{"compound": "Ga-Zn-O in the amorphous phase (Ga:Zn at. ratio 1:2)", "system": "O atom (bonded to 2 Ga and 1 Zn; to 2 Ga and 2 Zn without the defect; 3.08 Å from the defect) at an O vacancy (charge +2; the missing O was bonded to 1 Ga and 2 Zn; nearest metals Ga at 1.9 Å, Zn at 2.6 Å, Zn at 3.0 Å, Ga at 3.0 Å and Zn at 3.6 Å)", "method": "HSE06 on r²SCAN geometries", "remark": "such values missed their lab check; a learned potential made the glass", "NQCC C_Q for ¹⁷O [MHz]": 5.68}